DFT results

V_Ba[0] in BaZn3Ga4 (P4/mmm, #123) (32-atom cell) was studied in HISS, where its density of states within about 0.4 eV of the Fermi level equals 0.335 states/eV per atom.
In_Ga (site 1 of 2) in HfTiFe2Ir2Ga2 (P-4m2, #115) (1 in 8) was studied in HSE, where its calculated widest gap near the Fermi level equals 1.178 eV and its calculated gap between filled and empty levels equals 1.178 eV.
V_Mo[0] (site 1 of 3) in NbW6Mo5 (Immm, #71) (24-atom cell, from the pure elements) was studied in HSE (remark: doubtful: it includes the strain energy of another functional's geometry), where its formation energy equals 4.69 eV.
BaCaCoN2 (C2/m, #12) was studied in HSE, where its largest spin moment on one atom equals 1.033 μB.